Computed values

Formula & Symmetry & Theory & Remark & Mixing energy relative to CdS and HgS in the P63mc structure [meV/atom] \\
\hline
monoclinic CdHg$_3$S$_4$ & Cm & PBE & doubtful: it includes the strain energy of another functional's geometry & 2.378 \\